Li$_{10}$BaLa$_{4}$Al$_{4}$SiO$_{20}$ (space group #8), site: La1 by r2SCAN+U ΔSCF → Stokes shift of the Ce³⁺ emission 0.27 eV